Computed values

ZrTa intermetallic in P4/nmm | PET-OMAD-S (machine-learned potential) | incompressibility: 105 GPa
scandium yttrium gallium oxide (Sc6YGaO12) in R-3 | DFT-PBEsol | incompressibility: 179 GPa
HgAlSeBr in Cm | MACE-MPA-0 (machine-learned potential) (remark: doubtful) | incompressibility: 17 GPa
BeCdHgZnS4 in Pm | DFT-PBEsol | incompressibility: 72 GPa
Pt2CuAl intermetallic in I4/mmm | DFT-PBEsol | incompressibility: 221 GPa
EuMg6In2 intermetallic in P4/mmm | DFT-HSE06 | incompressibility: 37 GPa
strontium magnesium oxide (Sr2Mg3O5) in Immm | DFT-PBEsol | incompressibility: 111 GPa
Y2Sc2CAs2 in I4/mmm | PET-OMAD-S (machine-learned potential) | incompressibility: 90 GPa